Calculated properties

Compound, Symmetry, System, Theory, Remark, Result
HF-induced splitting of Si(OSiH3)F2-OSiH3 (SiO2 model cluster) at its Si–O bond with H3O⁺ as co-reactant under aqueous conditions, -, "1 M pre-complexed etchant, +3 explicit H2O, associative route", ωB97M-V/C-PCM//B3LYP-D4, this method missed its lab check, Gibbs energy of the product complex relative to the separated reactants (25 °C) 34.9 kJ/mol
"sliding vdW heterobilayer (top layer SnSe2, bottom layer HfSe2, 0° twist, initial stacking AbC AbC, final stacking AbC BcA)", -, "stacking sequence read from the bottom up, capital letters denote anions, lattice-matched by strain", DFT-LDA, not checked against measurements, peak interlayer shear stress (out of AbC AbC stacking) 481 MPa
cubic RuAl, Pm-3m, "Co substituting for Al at the (110) antiphase boundary, 1/2[1-11] translation, with the structure then moved off ideal parallel to the fault plane", RPBE on r2SCAN geometries, not checked against measurements, "segregation energy (on the site nearest the fault plane, negative if bound) -0.243 eV"
reaction AlH(N(CH3)2)2* → Al(N(CH3)2)2* + H* on Al/Ni-terminated NiAl(110), -, -, harmonic transition-state theory on optB88-vdW//rev-vdW-DF2, the same calculation in rev-vdW-DF2 missed its lab check on barriers, "log10 of the forward rate constant in s⁻¹ (200 °C) 12.4; log10 of the forward rate constant in s⁻¹ (300 °C) 12.8; log10 of the forward rate constant in s⁻¹ (400 °C) 13.1; log10 of the backward rate constant in s⁻¹ (300 °C, per site at unit coverages) 12.4; log10 of the reaction probability per collision from the gas (300 °C) 0.0"